Computed values

With r²SCAN, we obtain for P-doped Σ13 (510)[001] symmetric tilt grain boundary in fcc Cu (Cu substitutional site, 2.2 Å off the boundary plane, 1 solute/0.98 nm²) (remark: this method missed its lab check) an E_seg relative to a substitutional site in bulk Cu (negative if bound) of -0.37 eV. With optB88-vdW//rev-vdW-DF2, we obtain for atomic Cl adsorbed on Si-terminated CoSi2(111) precovered with 2.7 Me-amd per nm² (1.49 nm² cell, Me-amd: N,N'-dimethylacetamidinate) (remark: the same calculation in rev-vdW-DF2 missed its lab check on clean surfaces; the layer rearranges into a lower form than its reference; the layer has a lower arrangement that the search missed) an adsorption energy ΔE_ads (exothermic negative) of -3.77 eV. Calculations on a shorted capacitor of polar (Pca21) ZrO2 (001) between Ti-ended TiC(111) electrodes (8 cation planes thick, rock-salt TiC strained to fit the film, abrupt single-domain model, polarization counted from cubic fluorite) with LDA on r2SCAN+rVV10 geometries (remark: the same calculation in HSE06 missed its lab check; the film became distorted at an interface) yield an electron barrier height for polarization directed away from the interface of 0.44 eV, an n-type SBH (polarization into the interface) of 0.33 eV, a p-type SBH (polarization away from the interface) of 3.35 eV and a φ_Bp at the interface where P points from the film into the electrode of 3.46 eV. With r2SCAN-D4//ωB97X-D3(BJ), we obtain for the product complex of the gas-phase protolysis Ta(N(CH3)2)5 + CH3CH(CH3)OH → Ta(CH3CH(CH3)O)(N(CH3)2)4 + HN(CH3)2 (singlet) (remark: not checked against measurements) a H_rel (298 K, separated reactants as zero) of -112.4 kJ mol⁻¹. Calculations on an N atom (bonded to 2 C, and to Hf of the surface) of intact adsorbed pyridine on monoclinic HfO2(001) after amination, with bridge-bonded NH2 at 3.8 nm⁻² and bridge-bonded OH at 3.8 nm⁻² (at a coverage of 0.95/nm²) with r2SCAN ΔSCF on r2SCAN+rVV10 geometries (remark: its lab check passed, but had no case like this; the surface is metastable, as it has a lower form) yield a N 1s BE (vs. E_vac of the adsorbate-free surface, one-point calibration to experiment) of 404.44 eV. With LAK on r2SCAN geometries, we obtain for an O atom (bonded to 3 Zn; 3.64 Å from the defect) at an O vacancy holding one H (charge +1; as H on metal; the missing O was bonded to 1 Ga and 3 Zn; nearest metals Ga at 1.8 Å, Zn at 2.0 Å, Zn at 2.3 Å, Zn at 2.8 Å and Ga at 3.4 Å) in non-crystalline In–Ga–Zn oxide with [In]:[Ga]:[Zn] = 1:3:6 (remark: such values missed their lab check; a learned potential made the glass) a ¹⁷O C_Q of 2.85 MHz. With RPBE ΔSCF on r2SCAN+rVV10 geometries, we obtain for a C atom (bonded to 3 H and Ga) of intact adsorbed GaMe3 on clean (100) facet of the cubic polymorph of TaN (distorted structure) (at a coverage of 0.65/nm²) (remark: not checked against measurements; the thin slab distorts; the surface is metastable, as it has a lower form; the slab is probably too thin, so it may be 0.4 eV off) a C 1s CLS (ref.: C bonded to 3 H and Ga in GaMe3 gas, WF of adsorbate-free surface added) of -1.86 eV. With HISS, we obtain for single hydrogen atom at an oxygen vacancy site in amorphous In-Si-Zn oxide, cation ratio In:Si:Zn = 3:1:2 (E_F = CBM, chemical-potential references ½O2, ½H2) (remark: a learned potential made the glass; not checked against measurements; some of its traps are shallow in r2SCAN, and may ionise in a larger cell; at some sites another trap is over 1 eV lower) a standard deviation of the formation energy over sites, charge state -1 of 0.53 eV. Calculations on an O atom (bonded to 1 In and 2 Zn; 2.74 Å from the defect) at interstitial H (charge +1; as a hydroxyl; nearest metals Zn at 2.4 Å, Zn at 2.5 Å, Zn at 2.6 Å, Ga at 2.9 Å and Zn at 3.2 Å) in non-crystalline In–Ga–Zn oxide with [In]:[Ga]:[Zn] = 2:1:3 with r²SCAN (remark: not checked against measurements; a learned potential made the glass; includes a lasting rearrangement of the glass; without the cell's charged background, about 0.2 eV higher per unit of positive charge; with the core hole its sign may differ) yield an initial-state ΔBE(O 1s) vs. the O mean in the defect-free film of -0.71 eV and a change in the atom's initial-state O 1s binding energy on introducing the defect of 0.04 eV. With r2SCAN with semicore states, we obtain for a Zn atom (bonded to 4 O at 1.94 to 2.05 Å) (the higher in coupling of 2 such) in amorphous In-Zn-O with In:Zn = 1:5 (quenched structure 3, no defects) (remark: such values missed their lab check; a learned potential made the glass) a ⁶⁷Zn quadrupole coupling constant (C_Q) of 18.5 MHz. Calculations on the band of the in-plane vibration of H bonded to three Rh (the higher in wavenumber of 2 such; one mode per cell) at the reacting site before the step F* + H* → HF (earlier: HF dissociates at a bond to H) on Rh(111) (clean) (A_cell = 1.0 nm²) with r2SCAN+rVV10 (remark: such values missed their lab check in r2SCAN+rVV10) yield a ν̃_harm of 799 cm⁻¹ and a harmonic frequency with H replaced by D of 565 cm⁻¹. Calculations on the second transition state in the aqueous oxidation of the Si-Si bond of Si(OH)F-Si on an edge of a ten-atom cage cut from silicon and capped with H, as on a (100) face (a cluster model of silicon) by ClO⁻ (3 further explicit waters, etchant at 1 mol/L, multistep oxidation; at this point: Si-O forms, Si-Si breaks and O-Cl breaks) with B3LYP-D4/C-PCM yield a Si–Si_LG distance (LG: leaving group) of 2.437 Å and an abs(ν_imag) of 240 cm⁻¹.